Compound	Symmetry	Case	Functional	Remark	Extrinsic diffusion activation energy (fixed vacancy concentration) [eV]
TaC	Fm-3m	Si migration by the vacancy mechanism, on Ta's site, paired with a vacancy of Ta	RPBE on r2SCAN geometries	the same calculation in r2SCAN missed its lab check; a saddle isn't fully relaxed	4.10